RPBE run on magnesium at the coherent interface between Ir(111) and Ru(0001), one solute atom per 0.77 nm², with Ru strained 0.5% and 0.5% to fit a 1:1 surface-cell match at 0° rotation (remark: the same calculation in r2SCAN missed its lab check; an idealized interface, with no sites tried inside the Ru; the conductor would break within itself first) finished: Rice-Wang embrittlement energy per solute atom, signed negative for embrittlers and positive for cohesion enhancers, solute ending up on the Ir fracture surface = -0.67 eV
DFT-PBEsol run on CoSi2(111) (Si-terminated)/WC-type TaN(0001) (Ta-terminated) CSL interface with Zr in place of Co, one solute atom per 0.86 nm², with TaN strained -2.2% and -2.2% to fit a 7:12 surface-cell match at 10.9° rotation (remark: the same calculation in r2SCAN missed its lab check; an idealized interface, with no sites tried inside the TaN; the conductor would break within itself first) finished: solute-induced change in the work of separation per solute atom in the Rice-Wang model, solute on the CoSi2 side after fracture (negative = embrittling) = 0.05 eV
DFT (r2SCAN) run on Br at the Cu/β-Si3N4 coincidence phase boundary, (111) plane of Cu against (0001) plane of β-Si3N4, one solute atom per 0.50 nm², with Si3N4 strained -0.3% and -0.3% to fit a 9:1 surface-cell match at 0° rotation (remark: this method missed its lab check; an idealized interface, with no sites tried inside the Si3N4; may not be fully relaxed; the conductor would break within itself first; the fracture surfaces are metastable) finished: Rice-Wang embrittlement energy per solute atom, signed negative for embrittlers and positive for cohesion enhancers, solute ending up on the Cu fracture surface = -3.20 eV, areal change in interface separation energy caused by the solute, solute left on the Cu surface = -1.03 J m⁻²
RPBE run on C at the Σ17 (530)[001] symmetric tilt boundary in bcc W, one solute per 0.88 nm² of boundary area (remark: only its sign in r2SCAN was checked against measurements) finished: free-surface minus interface segregation energy per solute atom (Rice-Wang, negative = embrittling), with the most stable site on either fracture surface = -0.66 eV
RPBE+D4 run on Re at the coincidence interface of Mo(110) with two sheets of graphene, one solute atom in 1.12 nm², cells matched 16:22 at the surfaces, in-plane twist 6.2°, graphene strains -0.1% and -2.6% (remark: the same calculation in r2SCAN missed its lab check; an idealized interface, with no sites tried inside the graphene; its dispersion energy is unsure; its electronic state is unsure) finished: Rice–Wang ΔW_sep per solute atom (solute on the graphene fracture surface, < 0 if embrittling) = 7.57 eV
RPBE run on Sn substituting for Al at the Σ3 (111)[1-10] symmetric tilt grain boundary in CsCl-type RuAl, one solute atom per 0.62 nm² (remark: not checked against measurements; the fracture surfaces are metastable) finished: free-surface minus interface segregation energy per solute atom (Rice-Wang, negative = embrittling), with the most stable site on either fracture surface = -1.34 eV
RPBE run on Mo_Ni at the Σ11 (113)[1-10] symmetric tilt grain boundary in CaF2-type NiSi2, one solute per 0.72 nm² of boundary area (remark: not checked against measurements; the cut leaves faces that lie above the crystal's plain ones) finished: change in ideal work of separation per segregant atom, Rice-Wang thermodynamic model, segregant remaining at its as-fractured site (negative if embrittling) = 1.05 eV
DFT-PBEsol run on atom of tungsten replacing aluminum at the coincidence interface joining the (110) face of NiAl to the (0001) face of ruthenium, one solute atom per 0.93 nm², with Ru strained -0.2% and -2.2% to fit a 8:15 surface-cell match at 30° rotation (remark: the same calculation in r2SCAN missed its lab check; an idealized interface, with no sites tried inside the Ru; the conductor would break within itself first) finished: Rice-Wang embrittlement energy per solute atom, signed negative for embrittlers and positive for cohesion enhancers, solute ending up on the Ru fracture surface = 2.65 eV
DFT (r2SCAN) run on W at the fcc Rh Σ7 (321)[-111] symmetric tilt GB, one solute per 0.81 nm² of boundary area (remark: only its sign was checked against measurements; the host has moments that may be an artifact) finished: free-surface minus interface segregation energy per solute atom (Rice-Wang, negative = embrittling), with the most stable site on either fracture surface = -0.27 eV, W_sep(segregated) − W_sep(clean), solute at the lowest-energy site on either fracture surface = -0.05 J m⁻²
DFT-PBEsol run on Ge_Al substitutional defect at the Σ5 (310)[001] symmetric tilt GB in CuAl2 (θ), one solute per 0.91 nm² of boundary area (remark: not checked against measurements) finished: change in ideal work of separation per segregant atom, Rice-Wang thermodynamic model, segregant remaining at its as-fractured site (negative if embrittling) = -0.19 eV
DFT (r2SCAN) run on Si-site Al at the (111) twin boundary in NiSi (MnP structure type), one solute per 1.14 nm² of boundary area (remark: not checked against measurements; the cut leaves faces that lie above the crystal's plain ones) finished: change in ideal work of separation per segregant atom, Rice-Wang thermodynamic model, segregant remaining at its as-fractured site (negative if embrittling) = -0.06 eV, change in ideal work of separation per area, solute remaining where cleavage leaves it = -0.01 J m⁻², free-surface segregation energy ΔE_seg^FS in NiSi, relative to the solute on a substitutional bulk site, with the solute where cleavage leaves it (negative = segregation favored) = 0.02 eV
RPBE run on Be at the coincidence interface of Cu(111) with N-terminated TiN(111), one solute atom per 0.66 nm², matched at 4:3 surface cells, rotated by 30°, TiN strained by -2.4% and -2.4% (remark: the same calculation in r2SCAN missed its lab check; an idealized interface, with no sites tried inside the TiN) finished: solute-induced change in the work of separation per solute atom in the Rice-Wang model, solute on the TiN side after fracture (negative = embrittling) = -1.11 eV
RPBE+D4 run on Al at the coincidence interface of Ir(111) with two sheets of graphene, one solute atom in 0.83 nm², cells matched 13:16 at the surfaces, in-plane twist 13.9°, graphene strains -0.5% and -0.5% (remark: the same calculation in r2SCAN missed its lab check; an idealized interface, with no sites tried inside the graphene; its dispersion energy is unsure; its electronic state is unsure) finished: Rice-Wang embrittlement energy per solute atom, signed negative for embrittlers and positive for cohesion enhancers, solute ending up on the Ir fracture surface = -0.14 eV
DFT-PBEsol run on Mn solute at the (21-31) twin boundary in hexagonal close-packed Ru, one solute per 0.93 nm² of boundary area (remark: only its sign in r2SCAN was checked against measurements) finished: change in ideal work of separation per segregant atom, Rice-Wang thermodynamic model, segregant remaining at its as-fractured site (negative if embrittling) = -0.29 eV
DFT-PBEsol run on fcc Cu Σ11 (113)[1-10] symmetric tilt grain boundary containing Cr solute, one solute per 0.85 nm² of boundary area (remark: only its sign in r2SCAN was checked against measurements) finished: free-surface minus interface segregation energy per solute atom (Rice-Wang, negative = embrittling), with the most stable site on either fracture surface = 0.21 eV
RPBE run on interfacial Mg at coincident Mo(110)/Ti(0001), one solute atom per 1.05 nm², with Ti strained 1.4% and -0.6% to fit a 15:14 surface-cell match at 0.4° rotation (remark: the same calculation in r2SCAN missed its lab check; an idealized interface, with no sites tried inside the Ti; the partner has distorted; a lower, rearranged form isn't counted; the host has moments that may be an artifact) finished: Rice-Wang embrittlement energy per solute atom, signed negative for embrittlers and positive for cohesion enhancers, solute ending up on the Ti fracture surface = -1.14 eV